First-principles data

crystal & system & theory & remark & free-surface segregation energy of a substitutional solute in tungsten, segregated to the W fracture surface (negative if bound) [eV] \\
\hline
Sn at the coincidence interface of W(001) with TiN(001) & one solute atom per 0.80 nm², matched at 8:9 surface cells, rotated by 45°, TiN strained by -0.2% and -0.2% & r2SCAN & not checked against measurements; an idealized interface, with no sites tried inside the TiN & -4.29 \\